{"compound": "Kr", "space_group": "#225", "method": "HLE16", "median ħω of optical transitions [eV]": 15.21}
{"compound": "Ti4RuAu", "space_group": "#123", "system": "using the Zr4RuAu cell parameters", "method": "AM05", "calculated VBM–CBM gap [eV]": 0.0}